First-principles data

Compound  Space group  System  Method  Density of states within about 0.4 eV of the Fermi level [states/eV per atom]
Si4CGe3  R3m  In substituting for Si (next to 4 Ge), 6.25% In  GFN1-xTB (tight binding)  0.208